We ran PBEsol on HSE06 geometries on a hafnium–vacancy defect pair (Hf(Al)–v(Al)) in AlN (+1 charge state, S = 3/2, symmetry close to Cs) (remark: the ground state is unsure) and found that its spin population summed over all Al atoms is 0.07 electrons, its spin population summed over all Hf atoms is 0.00 electrons and its spin population summed over all N atoms is 2.93 electrons.
When a rhodium interstitial defect in alpha-Al2O3 (defect charge 0, electron spin 1/2, point symmetry ~C1) is calculated with HSE06, the spin population summed over all Al atoms is -0.02 electrons, the spin population summed over all O atoms is 0.21 electrons and the spin population summed over all Rh atoms is 0.81 electrons.